1. PdNi3Si4 (Pm): PET-OMat-S (machine-learned potential) formation energy from the elements -0.47 eV/atom